Simulation summary

GGA-PBEsol predicts that Ge substituting for Si (next to 2 Ni) in Hf3Ni2Si3 [Cmcm] (16.7% Ge) has a lattice parameter a of 3.812 angstrom, a b of 9.812 angstrom, a c of 12.81 angstrom, a mean distance between the dopant and its 2 nearest neighbours of 2.445 angstrom and a relative change in volume per atom of 0.735 %.

MACE-MPA-0 (machine-learned potential) gives SrPbGe2O6 [P4/mmm] an atomic volume of 11.7 A^3/atom.

PBE+D3(BJ) gives a neutral Mg vacancy in perovskite KMgF3 [Pm-3m] (40-atom cell) a calculated widest band gap in the vicinity of the Fermi level of 7.421 eV and a calculated electronic gap between occupied and empty levels of 0.000 eV.

GGA-PBEsol predicts that an As dopant on a S site (As_{S}) (site 5 of 5) in Cd6S5Se [P3m1] (dopant: As, 20%) has a calculated electronic gap between occupied and empty levels of 0.000 eV.

LDA gives a nanosheet of MoSTe [P-3m1] (layer count 2) a cleaving energy of 0.21 J m⁻².

PBE+D3(BJ) predicts that a sheet of Bi2InSb3Te9 [Cm] (2 layers) (remark: doubtful) has an electron affinity of 4.62 eV.

GGA-PBE predicts that the (010) surface of CuTe2Br [P2_1/c] (12.0 Å thick layer) has an electron affinity of 5.23 eV.

r²SCAN gives the (11-20) surface of hR6-calcium disilicide (3.9 Å thick layer) a work function Φ of 3.66 eV.

GGA-PBEsol gives an Ag dopant on a Na site (Ag_{Na}) in rock-salt sodium fluoride [Fm-3m] (1 out of 16) an energy of substitution of 3.82 eV.

MACE-MPA-0+D3(BJ) (machine-learned potential) predicts that Br substituting for S in Janus SnSSe [P3m1] (1 in 9) has an energy of substitution of -0.44 eV.

GGA-PBE predicts that a neutral Ga-on-As antisite (next to 1 Al and 3 Ga) in CuPt-ordered GaAlAs2 [R3m] (64-atom cell) has a mean outward relaxation of the nearest neighbours around the defect of 0.003 angstrom and a largest displacement of a host atom of 0.056 angstrom.

r²SCAN gives F substituting for O in IrO2 [P42/mnm] (1 in 16) (remark: doubtful: it includes the strain energy of another functional's geometry) an energy of substitution of 0.07 eV.